## KBa2ReO6 (P2_1/c)
r²SCAN results
formation energy: -2.48 eV atom⁻¹

## CsRbAgSb (Ama2)
r²SCAN+rVV10 results
formation energy: -0.48 eV atom⁻¹

## Sr2I3Cl (C2/m)
r²SCAN+rVV10 results
formation energy: -2.18 eV atom⁻¹

## Mg4Ag3Bi (R-3m)
r²SCAN results
formation energy: -0.16 eV atom⁻¹

## ZrNi4Al8 (I4/mmm)
r²SCAN results
formation energy: -0.61 eV atom⁻¹

## Mg4Rh2In5 (P2/m)
r²SCAN results
formation energy: -0.28 eV atom⁻¹

## Rb2FeTe3O12 (R-3m)
r²SCAN results
formation energy: -1.34 eV atom⁻¹

## BaNiPuS3 (Cmcm)
r²SCAN results
formation energy: -1.83 eV atom⁻¹

## Cs2KCmF6 (P-1)
r²SCAN results
formation energy: -3.46 eV atom⁻¹

## Au2ZnSn (Pmmn)
r²SCAN results
formation energy: -0.14 eV atom⁻¹

## Hf2TaNbGe2 (Immm)
r²SCAN results
formation energy: -0.66 eV atom⁻¹

## La2NiScS5 (Cmc2_1)
r²SCAN results
formation energy: -2.05 eV atom⁻¹

## Co2ZnGa (P4/mmm)
r²SCAN results
formation energy: -0.07 eV atom⁻¹

## Rh18Zn11B8 (P4/mbm)
r²SCAN results
formation energy: -0.47 eV atom⁻¹

## Y4Ir4Ga (C2/m)
r²SCAN results
formation energy: -0.90 eV atom⁻¹

## Ba5Mo2N7 (P-1)
r²SCAN results
formation energy: -1.06 eV atom⁻¹